Simulation summary

| Crystal | Symmetry | Case | Method | Result |
|---|---|---|---|---|
| InAl3BAs5 | R3m | shear strain of +0.75% between the [11-20] and [1-100] directions | GFN1-xTB (tight binding) | elastic strain energy 0.056 meV per atom; shear stress 0.144 GPa |
| Cs2NbI6 | Fm-3m | -1.2% biaxial strain parallel to (110) | GGA-PBEsol | elastic strain energy 0.943 meV per atom; mean biaxial stress (tension positive) -0.313 GPa |